AlIn3Sb4 in P-43m
functional: PET-OMAD-S (machine-learned potential)
energy relative to the composition-weighted average of AlSb and InSb in their F-43m forms: 6.271 meV atom⁻¹